DFT results

Q: What does LDA give for the (11-20) surface of L11 PtCu (R-3m) (8.2 Å film)?
A: The density of states within about 0.2 eV of the Fermi level is 0.839 states/eV per atom.

Q: What does PBE give for the (001) surface of AuCuSn2 (#58) (4.4 Å thick film)?
A: The surface energy is 0.65 J/m2.

Q: What does PET-OMat-S (machine-learned potential) give for Zn substituting for Al in ThAl2 (Fd-3m) (1 in 16)?
A: The substitution energy is 0.15 eV.

Q: What does PBEsol give for the (11-20) surface of ordered CdS0.5Se0.5 (#160) (4.3 Å thick film) (remark: doubtful: it includes the strain energy of another functional's geometry)?
A: The surface energy is 0.31 J/m2.

Task: estimate the PBEsol+D3(BJ) result for AgInCuSn (#31).
Answer: density of states within about 0.2 eV of the Fermi level 0.356 states/eV per atom

Q: What does PBEsol give for Ta3Si2Ge4 (#5)?
A: The formation energy is -0.38 eV/atom.

Task: estimate the PET-OMAD-S (machine-learned potential) result for the (11-20) surface of ordered Ga0.75Al0.25As (#160) (8.0 Å thick film).
Answer: surface energy 0.67 J/m2

Q: What does PBEsol give for a neutral Te vacancy (V_Te) (next to 3 Ga) in a sheet of ordered In0.5Ga0.5Te (36-atom supercell)?
A: The ionization potential is 5.21 eV.

Task: estimate the PBE+D3(BJ) result for a 2D sheet of SnSSe (#8) (layer count 2).
Answer: computed smallest direct gap 0.853 eV

Task: estimate the PBEsol result for Ga5AlN6 (#8).
Answer: lattice constant a 11.68 Å, lattice constant b 3.170 Å, lattice constant c 7.529 Å, density 5.674 g/cm³, mean distance to the nearest neighbour 1.927 Å and β of the conventional cell 105.2 °

Task: estimate the vdW-DF-C09 result for a Si-on-C substitution (Si_C) in Y2CH2 (#164) (substituted fraction x = 1/6).
Answer: density of states within about 0.4 eV of the Fermi level 0.254 states/eV per atom

Q: What does optB86b-vdW give for a thin (10-10)-oriented layer of CV2 (around 10 angstroms thick, outermost vanadium swapped out for tungsten)?
A: The density of states within about 0.2 eV of the Fermi level is 0.592 states/eV per atom.

Q: What does PBEsol give for Ga6PN5 (#8) (remark: doubtful)?
A: The hole mass (harmonic mean over directions) is 0.309 m_e.

Task: estimate the PBEsol result for ordered PbZr0.5Ti0.5O3 (#123).
Answer: density 8.238 g/cm³, mean distance to the nearest neighbour 2.147 Å, lattice constant a 5.680 Å, lattice constant c 4.058 Å and mean distance from Pb to its 12 nearest neighbours 2.850 Å

Task: estimate the PBE result for the (111) surface of In (Im-3m) (7.7 Å film).
Answer: mean distance to the nearest neighbour 3.170 Å, distance between the film's outermost nuclei 6.338 Å and shortest distance between two atoms 3.169 Å

Task: estimate the r²SCAN result for a neutral Cd-on-As antisite defect (Cd_As) (4-fold site) in ordered Ba0.5Sr0.5Cd2As2 (#164) (30-atom supercell) (remark: doubtful: the moment doesn't fit the electron count, so bands are partly filled on this k-mesh).
Answer: net spin moment of the cell 1.555 μB and largest spin moment on one atom 0.140 μB